Calculated properties

crystal & symmetry & system & theory & relative enthalpy (rocksalt structure taken as zero) [meV per atom] \\
\hline
cubic LiF & F-43m & P = 6 GPa & PBE+D4 & 106.5 \\